Computed values

At the harmonic transition-state theory on r²SCAN+rVV10//rev-vdW-DF2 level, the reaction cyclo[CH(O)CHCHCHCH]* + O* → cyclo[CCHCH(O)CHCH]* + OH* on Ru(10-11) (remark: the same calculation in rev-vdW-DF2 missed its lab check on barriers) shows a log10 of the forward reaction rate per site in s⁻¹ at unit coverages and 200 °C of -2.5, a log10 of the forward reaction rate per site in s⁻¹ at unit coverages and 300 °C of 0.2, a log10 of the forward reaction rate per site in s⁻¹ at unit coverages and 400 °C of 2.1 and a base-10 logarithm of the per-site reverse rate constant in s⁻¹ at 300 °C and unit coverages of 3.7.
According to RPBE, a 6-atom Ru cluster on Ir(111) (lowest form found, unreacted with the surface) (remark: the same calculation in r2SCAN+rVV10 missed its lab check; the program warned about an electronic state) has an energy gain per atom on clustering of isolated adatoms (positive if clustering is favourable) of 0.72 eV, an energy to remove one atom from the cluster as an isolated adatom of 1.21 eV, an energy per atom above the bulk-metal reference of 0.96 eV, a binding energy per atom relative to free atoms (positive = bound) of 5.02 eV, an E_4 + E_2 − EN (adsorbed clusters, N the total number of atoms) of 1.45 eV and an E_3 + E_3 − EN (adsorbed clusters, N the total number of atoms) of 1.47 eV.